Computed values

A Pt-for-In substitution in tetragonal ordered In0.5Al0.5P in P-4m2, #115 was studied in r2SCAN with HSE06 band edges (remark: spin-orbit coupling matters here, and is left out; less sure for a partly filled d or f shell; a charge may not be stable), where its (2+/1+) charge transition level above the VBM equals 0.03 eV and its (2+/1+) charge transition level below the CBM equals 2.24 eV.

A Cr-for-Al substitution in rhombohedral AlLaO3 (μ_tot(q = +1) = 2 μB, μ_tot(q = 0) = 3 μB) was studied in r2SCAN meta-GGA (remark: this method missed its lab check), where its (1+/0) charge transition level above the VBM equals 1.07 eV and its (1+/0) charge transition level below the CBM equals 3.32 eV.